monoclinic C₁₇H₁₆HgO₂S₂ (space group P2₁) was studied in r²SCAN+rVV10, where its DOS effective mass md* of the conduction band equals 4.0 m₀, its electron effective density of states (Nc) at 300 K equals 2e+20 per cm³, its energy separation to the next conduction band equals 0.25 eV, its hole effective mass equals 18 m₀, its hole density-of-states effective mass equals 13 m₀ and its hole effective density of states (Nv) at 300 K equals 1.1e+21 per cm³.

trigonal NiMgBaF₆ (space group P3̄1c) was studied in r²SCAN+U, where its DOS effective mass md* of the conduction band equals 22 m₀, its electron effective density of states (Nc) at 300 K equals 2.5e+21 per cm³, its energy separation to the next conduction band of the same spin equals 0.00 eV, its energy of the opposite-spin conduction band minimum above the CBM equals 0.49 eV, its hole density-of-states effective mass equals 28 m₀ and its hole effective density of states (Nv) at 300 K equals 3.6e+21 per cm³.

Within r2SCAN, monoclinic DyI₃O₉ (space group P2₁/c) is found to have a DOS effective mass md* of the conduction band of 2.3 m₀, an electron effective density of states (Nc) at 300 K of 8.9e+19 per cm³, an energy separation to the next conduction band of 0.00 eV, a hole effective mass of 5.7 m₀, a hole density-of-states effective mass of 4.7 m₀ and a hole effective density of states (Nv) at 300 K of 2.5e+20 per cm³.

Rb2Hg2PdCl8 (space group C2/m) was studied in r²SCAN+rVV10, where its DOS effective mass md* of the conduction band equals 7.0 m₀, its electron effective density of states (Nc) at 300 K equals 4.7e+20 per cm³, its energy separation to the next conduction band equals 0.73 eV, its hole effective mass equals 8.7 m₀, its hole density-of-states effective mass equals 8.9 m₀ and its hole effective density of states (Nv) at 300 K equals 6.7e+20 per cm³.

Within r²SCAN+rVV10, orthorhombic VLi₂KS₄ (space group Ama2) is found to have a DOS effective mass md* of the conduction band of 4.8 m₀, an electron effective density of states (Nc) at 300 K of 2.6e+20 per cm³, an energy separation to the next conduction band of 0.00 eV, a hole effective mass of 1.4 m₀, a hole density-of-states effective mass of 1.3 m₀ and a hole effective density of states (Nv) at 300 K of 3.8e+19 per cm³.

Eu2I3Br (space group P3m1) was studied in r²SCAN+rVV10, where its DOS effective mass md* of the conduction band equals 1.2 m₀, its electron effective density of states (Nc) at 300 K equals 3.2e+19 per cm³, its energy separation to the next conduction band of the same spin equals 0.04 eV, its energy of the opposite-spin conduction band minimum above the CBM equals 0.55 eV, its hole effective mass equals 19 m₀ and its hole density-of-states effective mass equals 9.2 m₀.

Within r²SCAN+rVV10, triclinic C₉H₁₄GdN₃O₁₀ (space group P1̄) is found to have a DOS effective mass md* of the conduction band of 18 m₀, an electron effective density of states (Nc) at 300 K of 1.9e+21 per cm³, an energy separation to the next conduction band of the same spin of 0.00 eV, an energy of the opposite-spin conduction band minimum above the CBM of 0.37 eV, a hole effective mass of 15 m₀ and a hole density-of-states effective mass of 9.4 m₀.

triclinic PaLi₇O₆ (space group P1) was studied in r2SCAN, where its DOS effective mass md* of the conduction band equals 30 m₀, its electron effective density of states (Nc) at 300 K equals 4e+21 per cm³, its energy separation to the next conduction band equals 0.45 eV, its hole effective mass equals 2.5 m₀, its hole density-of-states effective mass equals 3.6 m₀ and its hole effective density of states (Nv) at 300 K equals 1.7e+20 per cm³.

K2ThS3 (space group C2/m) was studied in r²SCAN+rVV10, where its DOS effective mass md* of the conduction band equals 1.2 m₀, its electron effective density of states (Nc) at 300 K equals 3.4e+19 per cm³, its energy separation to the next conduction band equals 0.23 eV, its hole effective mass equals 4.5 m₀, its hole density-of-states effective mass equals 9.1 m₀ and its hole effective density of states (Nv) at 300 K equals 6.9e+20 per cm³.

trigonal Ca₃Se₂S (space group P3̄m1) was studied in r²SCAN+rVV10, where its DOS effective mass md* of the conduction band equals 1.0 m₀, its electron effective density of states (Nc) at 300 K equals 2.6e+19 per cm³, its energy separation to the next conduction band equals 1.66 eV, its hole effective mass equals 0.75 m₀, its hole density-of-states effective mass equals 1.2 m₀ and its hole effective density of states (Nv) at 300 K equals 3.2e+19 per cm³.

K3Rh3NpS8 (space group R-3m) was studied in r2SCAN, where its DOS effective mass md* of the conduction band equals 1.7 m₀, its electron effective density of states (Nc) at 300 K equals 5.7e+19 per cm³, its energy separation to the next conduction band of the same spin equals 0.01 eV, its hole effective mass equals 9.0 m₀, its hole density-of-states effective mass equals 9.9 m₀ and its hole effective density of states (Nv) at 300 K equals 7.8e+20 per cm³.

Within r²SCAN+rVV10, monoclinic C₁₆H₁₆BrF₃O₂ (space group P2₁) is found to have a DOS effective mass md* of the conduction band of 17 m₀, an electron effective density of states (Nc) at 300 K of 1.7e+21 per cm³, an energy separation to the next conduction band of 0.00 eV, a hole effective mass of 16 m₀, a hole density-of-states effective mass of 7.9 m₀ and a hole effective density of states (Nv) at 300 K of 5.5e+20 per cm³.

Within r²SCAN+U, tetragonal Fe₃Na₅F₁₄ (space group P4/mnc) is found to have a DOS effective mass md* of the conduction band of 17 m₀, an electron effective density of states (Nc) at 300 K of 1.8e+21 per cm³, an energy separation to the next conduction band of the same spin of 0.00 eV, an energy of the opposite-spin conduction band minimum above the CBM of 0.20 eV, a hole density-of-states effective mass of 15 m₀ and a hole effective density of states (Nv) at 300 K of 1.5e+21 per cm³.

triclinic NiCu₃Cs₂F₁₀ (space group P1̄) was studied in r²SCAN+U, where its DOS effective mass md* of the conduction band equals 4.8 m₀, its electron effective density of states (Nc) at 300 K equals 2.6e+20 per cm³, its energy separation to the next conduction band of the same spin equals 0.15 eV, its energy of the opposite-spin conduction band minimum above the CBM equals 2.79 eV, its hole effective mass equals 7.2 m₀ and its hole density-of-states effective mass equals 6.3 m₀.

Within r²SCAN+rVV10, triclinic C₁₆H₆AuCuF₁₀N₂ (space group P1) is found to have a DOS effective mass md* of the conduction band of 1.4 m₀, an electron effective density of states (Nc) at 300 K of 4.1e+19 per cm³, an energy separation to the next conduction band of 0.58 eV, a hole effective mass of 2.1 m₀, a hole density-of-states effective mass of 6.3 m₀ and a hole effective density of states (Nv) at 300 K of 3.9e+20 per cm³.

tetragonal FeMnSe₂ (space group P4̄m2) was studied in r²SCAN+rVV10, where its DOS effective mass md* of the conduction band equals 3.3 m₀, its electron effective density of states (Nc) at 300 K equals 1.5e+20 per cm³, its energy separation to the next conduction band of the same spin equals 0.29 eV, its hole effective mass equals 6.1 m₀, its hole density-of-states effective mass equals 7.9 m₀ and its hole effective density of states (Nv) at 300 K equals 5.6e+20 per cm³.

orthorhombic Ba₂TeS (space group Pmmn) was studied in r²SCAN+rVV10, where its DOS effective mass md* of the conduction band equals 0.84 m₀, its electron effective density of states (Nc) at 300 K equals 1.9e+19 per cm³, its energy separation to the next conduction band equals 0.00 eV, its hole effective mass equals 0.70 m₀, its hole density-of-states effective mass equals 0.89 m₀ and its hole effective density of states (Nv) at 300 K equals 2.1e+19 per cm³.

Li4SmTb3Se8 (space group R-3m) was studied in r2SCAN, where its DOS effective mass md* of the conduction band equals 1.0 m₀, its electron effective density of states (Nc) at 300 K equals 2.5e+19 per cm³, its energy separation to the next conduction band equals 0.00 eV, its hole effective mass equals 0.76 m₀, its hole density-of-states effective mass equals 2.0 m₀ and its hole effective density of states (Nv) at 300 K equals 7.1e+19 per cm³.

monoclinic NiSrN₃ (space group C2/m) was studied in r2SCAN, where its DOS effective mass md* of the conduction band equals 4.0 m₀, its electron effective density of states (Nc) at 300 K equals 2e+20 per cm³, its energy separation to the next conduction band equals 0.60 eV, its hole effective mass equals 4.6 m₀, its hole density-of-states effective mass equals 8.1 m₀ and its hole effective density of states (Nv) at 300 K equals 5.8e+20 per cm³.

Within r2SCAN, Na3SrB5O10 (space group P-1) is found to have a DOS effective mass md* of the conduction band of 0.57 m₀, an electron effective density of states (Nc) at 300 K of 1.1e+19 per cm³, an energy separation to the next conduction band of 1.55 eV, a hole effective mass of 12 m₀, a hole density-of-states effective mass of 11 m₀ and a hole effective density of states (Nv) at 300 K of 8.8e+20 per cm³.

KVSbI6 (space group P312) was studied in r²SCAN+U+rVV10, where its DOS effective mass md* of the conduction band equals 2.6 m₀, its electron effective density of states (Nc) at 300 K equals 1.1e+20 per cm³, its energy separation to the next conduction band of the same spin equals 0.01 eV, its hole effective mass equals 3.9 m₀, its hole density-of-states effective mass equals 3.0 m₀ and its hole effective density of states (Nv) at 300 K equals 1.3e+20 per cm³.

trigonal TaFe₃Ra₃Si₂O₁₄ (space group P321) was studied in r²SCAN+U, where its DOS effective mass md* of the conduction band equals 6.9 m₀, its electron effective density of states (Nc) at 300 K equals 4.5e+20 per cm³, its energy separation to the next conduction band of the same spin equals 0.00 eV, its energy of the opposite-spin conduction band minimum above the CBM equals 0.09 eV, its hole effective mass equals 6.7 m₀ and its hole density-of-states effective mass equals 3.9 m₀.

monoclinic AgLiF₄ (space group C2/c) was studied in r2SCAN, where its DOS effective mass md* of the conduction band equals 12 m₀, its electron effective density of states (Nc) at 300 K equals 1.1e+21 per cm³, its energy separation to the next conduction band equals 0.00 eV, its hole effective mass equals 3.1 m₀, its hole density-of-states effective mass equals 4.5 m₀ and its hole effective density of states (Nv) at 300 K equals 2.4e+20 per cm³.

orthorhombic HgAgSI (space group P2₁2₁2₁) was studied in r²SCAN+rVV10, where its DOS effective mass md* of the conduction band equals 0.30 m₀, its electron effective density of states (Nc) at 300 K equals 4.1e+18 per cm³, its energy separation to the next conduction band equals 1.02 eV, its hole effective mass equals 1.9 m₀, its hole density-of-states effective mass equals 4.1 m₀ and its hole effective density of states (Nv) at 300 K equals 2.1e+20 per cm³.